Calculated properties

When the reaction Y(NMe2)* + F* + HNMe2(g) → Y(NMe2)2* + HF(g) at a top Y atom (originally bonded to 3 O and 3 F) on F-terminated bixbyite Y₂O₃(111) (3.1 F nm⁻²) (surface unit cell of 1.94 nm²) is calculated with rev-vdW-DF2//r2SCAN+rVV10 (remark: not checked against measurements; a state may be metastable), the reaction energy of the ligand's uptake is 2.09 eV.

We ran HSE06 on the F(O)–V(Ge) complex in alpha-quartz GeO₂ (charge 0, spin 1/2, about C1 symmetry, nucleus: O with 1 Ge at 1.77 Å, with the most spin) and found that its net p spin on the atom (in its PAW sphere) is 0.747 electrons.

We ran r2SCAN+rVV10 on the etch step (*Ge)(*Si)Si(OH)2 + H2O(g) + H2O(g) → (*Si)Si(OH)3 + *GeH + H2O(g) (H2O breaking the Si-Ge back bond, with a second H2O as the proton's relay; once the site has reacted with 1 H2O) on Si0.5Ge0.5(100)-(2×1), with one H on each dimer atom (at the Si that starts bonded to O at 1.64, O at 1.65, Si at 2.36 and Ge at 2.40 Å, whose 2.40 Å bond breaks, 1.22 nm² cell) (remark: one random arrangement of the alloy) and found that its zero-point correction to the activation barrier (from the adsorbed state) is -0.04 eV, its zero-point correction to the transition-state energy (relative to the separated reactants) is 0.17 eV, its zero-point correction to the co-adsorption energy of both molecules before reaction is 0.21 eV and its zero-point correction to the reaction energy (from the separated reactants to the separated products) is 0.02 eV.

When Ag in hcp Ru at the symmetric tilt grain boundary with boundary plane (101̄3) and rotation axis [12̄10] (one impurity atom per 0.67 nm²) is calculated with PBEsol (remark: the same calculation in r2SCAN missed its lab check), the segregation energy from a substitutional site in bulk Ru (negative if bound) (most stable site) is -0.71 eV.

When the reaction Si-O + H2 → Si-H + H-O of one molecule with one Si-O bond in a-Hf₂Si₂O₅N₂ (at one 1.61 Å bond picked for a low transition state, with the attacked Si bonded to 3 O and 1 N, and the leaving O to 1 Si and 1 Hf at an angle of 97° to the bond, before the molecule comes) is calculated with r2SCAN+rVV10 (remark: a learned potential made the glass), the Bader charge of the attacked Si is 3.19 e and the Bader charge of the leaving O is -1.50 e.

When the gas-phase abstraction Pt(CH3)2(cod) + NH2 → Pt(CH2)(CH3)(cod) + NH3 (cod: 1,5-cyclooctadiene) is calculated with PBE0-D3(BJ)//ωB97X-D3(BJ) (remark: the same calculation in ωB97M-V missed its lab check on activation energies), the activation enthalpy at 298 K (from separated reactants, doublet path) is 2.8 kJ/mol.

We ran ωB97M-V//r2SCAN+rVV10 with a CCSD(T) cluster correction on the reaction SiCl2(g) + H* → SiHCl2* (insertion in a surface bond) at a surface Ge atom on H-passivated Ge(111) (surface cell area 1.25 nm²) (remark: not checked against measurements) and found that its activation barrier (from the adsorbed state) is 0.59 eV, its transition-state energy (relative to the separated reactants) is 0.27 eV and its reverse barrier is 2.29 eV.

We ran DD-PBE0 on HSE06 geometries on Si on Al's site next to interstitial O in alpha-Al2O3 (space group R-3c) (charge 0, spin 1/2, about C1 symmetry, nucleus: Si with 6 O at 1.70 to 1.95 Å, part of the defect, 3.72 Å from the atom with the most spin) (remark: this charge is never the stable one; the isotropic part lacks core polarization) and found that its isotropic ²⁹Si hyperfine coupling a is -12.3 MHz and its axial ²⁹Si hyperfine coupling b (A∥ = a + 2b) is -1.14 MHz.